Computed values

## cubic Ir (iridium) (Fm-3m), under uniaxial strain perpendicular to (110), in-plane lattice parameters fixed
r²SCAN results
remark: past the first instability in r2SCAN
lowest vibrational frequency of a small supercell strained 12% in tension (rigid translations removed, imaginary shown as negative): -1.60 THz

## organosilicate glass (SiCOH) with two methyl groups to three Si (modelled as Si27C18O45H54), one N2 molecule, at one cell's lowest site, centred 3.12 Å from the nearest atom of the undisturbed glass, closest contact N to H 2.66 Å
r²SCAN on r²SCAN+rVV10 geometries results
remark: not checked against measurements; the glass is a bond-switching model
incorporation energy E_inc (free-gas reference, negative means bound): -0.07 eV

## one In atom on a substrate-free 1H-MoSe2 single layer with an isolated Se vacancy in the upper atomic plane of Se
HSE06+rVV10 on r²SCAN+rVV10 geometries results
remark: the same calculation in r2SCAN+rVV10 missed its lab check
−ΔE_ads at the most stable site, relative to the free atom: 2.85 eV
ΔETS for atom permeation, referenced to the gas-phase atom: 2.23 eV
most favourable site energy, adatom on the perfect sheet taken as zero: -1.53 eV
ΔETS for passing through the sheet (ref. adatom on pristine sheet): 3.55 eV

## reaction AlBr3(C2H4)(g) → AlBr3(g) + C2H4(g)
ωB97M-V//ωB97X-D3(BJ) results
remark: not checked against measurements
0 K bond dissociation energy: 0.54 eV